First-principles data

1. cubic MgLa3(111) slab (No. 221), 5.8 Å thick film: DFT-PBE density of states within about 0.2 eV of the Fermi level 1.523 states/eV per atom
2. triclinic ReW6 (No. 2): DFT-r2SCAN density of states within about 0.4 eV of the Fermi level 0.566 states/eV per atom
3. monoclinic Ge2STe(010) slab (No. 8), 6.0 Å thick film: HSE03 (remark: doubtful: the cells may differ in a second way, such as a distortion that only some of them made, so their differences needn't come from the stated change) calculated band gap 0.85 eV
4. 4H-SnS2 (No. 186), As substituting for S (site 2 of 2), 1 out of 16: RPBE+D3 largest spin moment on one atom 0.456 μB